Simulation summary

crystal & space group & functional & remark & mixing energy relative to Ge$_{3}$N$_{4}$ and Si$_{3}$N$_{4}$ in the Fd$\bar{3}$m structure [meV per atom] \\
\hline
GeN$_{8}$Si$_{5}$ & R$\bar{3}$m & PBE+D3 & doubtful: it includes the strain energy of another functional's geometry & 41.70 \\